With DD-PBE0 on HSE06 geometries, we obtain for a Ti dopant on a Hf site adjacent to a Ba dopant on a Hf site in baddeleyite-type hafnium(IV) oxide (charge -1, spin 1/2, about C1 symmetry, nucleus: Hf with 7 O at 1.98 to 2.31 Å, 2.23 Å from the atom with the most spin) (remark: this charge is never the stable one) a spin density integrated over the atom's Voronoi cell of -0.012 electrons.